Calculated properties

BFS in P3m1, no. 156 by rev-vdW-DF2 (remark: without LO-TO splitting) => highest optical phonon frequency at Γ 1186 cm⁻¹
CoCu8 in I4/mmm, no. 139, on the lattice of Cu8Al by HSE06 hybrid DFT => net magnetic moment μ 0.21 μB/atom
GeSc3Se2 in Immm, no. 71 by r2SCAN meta-GGA => atomic volume 20.7 Å³ per atom
TiNiB in Cmcm by PET-OMat-S (machine-learned potential) => atomic volume 10.6 Å³ per atom
F4HLi5 in R-3m, no. 166, +3% biaxial strain in the (0001) plane, other dimensions held by HSE06 hybrid DFT => theoretical energy band gap 6.37 eV
Mg2PdAuAl in C2/c by r2SCAN meta-GGA => atomic volume 18.0 Å³ per atom
O4PtRu in Cmmm, no. 65, at 6 GPa by HSE06 hybrid DFT (remark: without LO-TO splitting) => highest optical phonon frequency at Γ 806 cm⁻¹
orthorhombic zinc silicon nitride, +5.4% shear strain between [001] and [100] by HSE06 hybrid DFT => theoretical energy band gap 4.78 eV